With DD-r2SCAN, we obtain for Ti on Hf's site in monoclinic HfO2 in P21/c (net spin 1 μB at charge +1 and 0 μB at charge 0) (remark: such values missed their lab check) a vertical luminescence energy for conduction-band electron capture, initial defect charge +1 of 4.37 eV.